According to r²SCAN+rVV10, a-(Ge$_{0.87}$Si$_{0.13}$)O$_{2}$ (remark: a learned potential made the glass) has a phonon heat capacity C$_{v}$(500 K) in the harmonic approximation of 0.639 J/(g K) and a phonon heat capacity C$_{v}$(600 K) in the harmonic approximation of 0.669 J/(g K). At the r²SCAN+rVV10 level, a-Ti$_{17.4}$La$_{9.1}$Si$_{8.4}$O$_{65.2}$ (remark: a learned potential made the glass) shows an electronic contribution to the dielectric constant of 4.14 and a static dielectric constant (electronic + ionic) of 18.3. At the r²SCAN+rVV10 level, amorphous Sn80Si12Al8 oxide (remark: a learned potential made the glass) shows a phonon heat capacity C$_{v}$(500 K) in the harmonic approximation of 0.488 J/(g K) and a phonon heat capacity C$_{v}$(600 K) in the harmonic approximation of 0.508 J/(g K). At the r²SCAN+rVV10 level, amorphous Si54Mg26Ti20 oxide (remark: a learned potential made the glass) shows a phonon heat capacity C$_{v}$(100 K) in the harmonic approximation of 0.266 J/(g K), a phonon heat capacity C$_{v}$(150 K) in the harmonic approximation of 0.428 J/(g K), a phonon heat capacity C$_{v}$(200 K) in the harmonic approximation of 0.560 J/(g K), a phonon heat capacity C$_{v}$(250 K) in the harmonic approximation of 0.666 J/(g K), a phonon heat capacity C$_{v}$(300 K) in the harmonic approximation of 0.751 J/(g K) and a phonon heat capacity C$_{v}$(400 K) in the harmonic approximation of 0.874 J/(g K). According to r²SCAN+rVV10, a-Zn$_{19.6}$In$_{11.1}$Hf$_{6.4}$Ga$_{5.5}$O$_{57.4}$ (remark: a learned potential made the glass; this method failed its lab check; its conductivities tend to be low) has a thermal conductivity at 100 K from Allen-Feldman theory of 0.449 W/(m K), a thermal conductivity at 150 K from Allen-Feldman theory of 0.589 W/(m K), a thermal conductivity at 200 K from Allen-Feldman theory of 0.686 W/(m K), a thermal conductivity at 250 K from Allen-Feldman theory of 0.753 W/(m K), a thermal conductivity at 400 K from Allen-Feldman theory of 0.855 W/(m K) and a thermal conductivity at 500 K from Allen-Feldman theory of 0.885 W/(m K). At the r²SCAN+rVV10 level, a-(Y$_{0.81}$Al$_{0.19}$)$_{2}$O$_{3}$ (remark: a learned potential made the glass) shows a minimum thermal conductivity at 300 K (Cahill-Pohl model) of 1.0 W/(m K), a κ$_{min}$ (Cahill-Pohl, high-T limit) of 1.1 W/(m K), a longitudinal speed of sound of 5.87 km/s and a transverse sound velocity of 3.02 km/s. At the DFT (r2SCAN) level, amorphous Ta51Ti49 (remark: a learned potential made the glass; some cells are partly ordered; not converged) shows a Seebeck coefficient S at 300 K of 4.0 uV/K. At the r²SCAN+rVV10 level, a-Ta$_{14.9}$Hf$_{8.1}$Al$_{4.7}$Nb$_{3.4}$O$_{68.9}$ (remark: a learned potential made the glass) shows a phonon heat capacity C$_{v}$(100 K) in the harmonic approximation of 0.136 J/(g K), a phonon heat capacity C$_{v}$(150 K) in the harmonic approximation of 0.201 J/(g K), a phonon heat capacity C$_{v}$(200 K) in the harmonic approximation of 0.252 J/(g K), a phonon heat capacity C$_{v}$(250 K) in the harmonic approximation of 0.291 J/(g K), a phonon heat capacity C$_{v}$(300 K) in the harmonic approximation of 0.321 J/(g K) and a phonon heat capacity C$_{v}$(400 K) in the harmonic approximation of 0.361 J/(g K). At the r²SCAN+rVV10 level, amorphous germanium-arsenic-tellurium-selenium (21 at.% Ge, 18 at.% As, 47 at.% Te and 14 at.% Se) (remark: a learned potential made the glass) shows an electronic contribution to the dielectric constant of 14.1 and a static dielectric constant (electronic + ionic) of 24.5. According to r²SCAN+rVV10, a-Al$_{19.7}$Si$_{15}$K$_{3.9}$O$_{61.5}$ (remark: a learned potential made the glass) has a phonon heat capacity C$_{v}$(500 K) in the harmonic approximation of 0.972 J/(g K) and a phonon heat capacity C$_{v}$(600 K) in the harmonic approximation of 1.03 J/(g K). At the r²SCAN with HSE06's shift level, a-Si$_{39.7}$Ca$_{2.1}$O$_{11.6}$N$_{46.6}$ (remark: a learned potential made the glass) shows a calculated band gap energy by the Tauc method of 4.462 eV and a refractive index (633 nm) of 1.957. According to r²SCAN+rVV10, a-TeSe (remark: a learned potential made the glass; this method failed its lab check; its conductivities tend to be low) has a thermal conductivity at 100 K from Allen-Feldman theory of 0.135 W/(m K), a thermal conductivity at 150 K from Allen-Feldman theory of 0.139 W/(m K), a thermal conductivity at 200 K from Allen-Feldman theory of 0.141 W/(m K), a thermal conductivity at 250 K from Allen-Feldman theory of 0.142 W/(m K), a thermal conductivity at 400 K from Allen-Feldman theory of 0.143 W/(m K) and a thermal conductivity at 500 K from Allen-Feldman theory of 0.143 W/(m K). According to r²SCAN+rVV10, amorphous indium-germanium-arsenic-selenium (20 at.% In, 25 at.% Ge, 6 at.% As and 49 at.% Se) (remark: a learned potential made the glass; its conductivities tend to be high) has a minimum thermal conductivity at 300 K (Cahill-Pohl model) of 0.37 W/(m K), a κ$_{min}$ (Cahill-Pohl, high-T limit) of 0.37 W/(m K), a longitudinal speed of sound of 2.93 km/s and a transverse sound velocity of 1.56 km/s. At the DFT (r2SCAN) level, a-Al$_{32}$Na$_{9.1}$Si$_{2.2}$O$_{56.8}$ (remark: a learned potential made the glass) shows a total dielectric constant (electronic + ionic) of 7.244. According to r²SCAN+rVV10, a-Hf$_{22.1}$La$_{13.5}$O$_{64.4}$ (remark: a learned potential made the glass) has an average Born dynamical charge of hafnium of 4.84 e, an average Born dynamical charge of lanthanum of 4.25 e and an average Born dynamical charge of oxygen of -2.55 e. At the DFT (r2SCAN) level, a-Si$_{22.7}$Al$_{12.8}$O$_{64.5}$ (remark: a learned potential made the glass) shows a total dielectric constant (electronic + ionic) of 4.950.